DFT results

ωB97M-V/SMD//B3LYP-D4 with no outer waters run on [La(C₂HO₄)(H₂O)₇]2+ cation in aqueous media, capped square antiprismatic, singlet, ligand bound by 2 carboxyl O, protonated at carboxyl O; ligand, in any protonation state: oxalate finished: lowest Wiberg bond order from La to the ligand's carboxyl O = 0.21, highest Wiberg bond order from La to the ligand's carboxyl O = 0.30, lowest Wiberg bond order from La to water = 0.24, highest Wiberg bond order from La to water = 0.25